Q: What does r²SCAN with HSE06 band edges give for a CoZn gate electrode on ZrO2 (remark: a learned potential made the glass; doubtful)?
A: The EF − Ev at the interface is 4.08 eV.